Calculated properties

tetragonal LaIrIn$_2$Te (P4/mmm); r2SCAN+rVV10; permittivity at 633 nm (ε1) 15; permittivity at 633 nm (ε2) 9.6
Sc3Mg (P63/mmc); r2SCAN meta-GGA; permittivity at 633 nm (ε1) 0.13; permittivity at 633 nm (ε2) 14
orthorhombic Sr$_2$Pd$_3$Sb$_3$ (Immm); r2SCAN+rVV10; permittivity at 633 nm (ε1) 0.81; permittivity at 633 nm (ε2) 11
rhombohedral In$_8$Ga$_6$Sn (R$\bar{3}$); r2SCAN meta-GGA; permittivity at 633 nm (ε1) -40; permittivity at 633 nm (ε2) 25
orthorhombic SrNi$_2$B$_2$ (Cmcm); r2SCAN meta-GGA; permittivity at 633 nm (ε1) 14; permittivity at 633 nm (ε2) 9.1
Ca2CuAg (P4/mmm); r2SCAN meta-GGA; permittivity at 633 nm (ε1) -9.0; permittivity at 633 nm (ε2) 10
monoclinic LaPtSn$_3$ (P2$_1$/m); r2SCAN meta-GGA; permittivity at 633 nm (ε1) -0.41; permittivity at 633 nm (ε2) 29
tetragonal Au$_2$AgAl (I4/mmm); r2SCAN meta-GGA; permittivity at 633 nm (ε1) -12; permittivity at 633 nm (ε2) 12
monoclinic Hf$_6$RuIr$_5$ (P2/m); r2SCAN meta-GGA; permittivity at 633 nm (ε1) 1.6; permittivity at 633 nm (ε2) 21
Y3Pd2Ga4 (C2/m); r2SCAN meta-GGA; permittivity at 633 nm (ε1) -7.0; permittivity at 633 nm (ε2) 15
tetragonal MgGa$_5$Al (P4/mmm); r2SCAN meta-GGA; permittivity at 633 nm (ε1) -41; permittivity at 633 nm (ε2) 37
hexagonal YGaSi (P6$_3$/mmc); r2SCAN meta-GGA; permittivity at 633 nm (ε1) -6.7; permittivity at 633 nm (ε2) 30